Computed values

| formula | symmetry | case | theory | remark | average electron effective mass [m_e] |
|---|---|---|---|---|---|
| beta-Lu2Si2O7 | - | pressure: 1.5 GPa | DFT-HSE06 | - | 0.47 |
| triclinic C3H6Cl6Si3 | No. 2 | pressure: 1 GPa | r²SCAN+D3(BJ) | doubtful | 2.33 |
| tetragonal CsRbPb2Br6 | No. 123 | - | DFT-r2SCAN | - | 0.22 |
| thortveitite-type In2Si2O7 | - | pressure: 3 GPa | vdW-DF-cx | - | 0.35 |
| monoclinic CaIn2SiO6 | No. 9 | pressure: 2 GPa | DFT-PBEsol | - | 0.34 |
| hexagonal Pb8SSe7 | No. 187 | - | DFT (LDA) | - | 0.22 |
| trigonal CaZrSeO6 | No. 149 | ε_biax = +1.6% in the (11-20) plane | DFT-PBEsol | - | 0.55 |
| Li3AsO4 | P-43n | +3% biaxial strain in the (001) plane, other dimensions held | DFT-r2SCAN | - | 0.57 |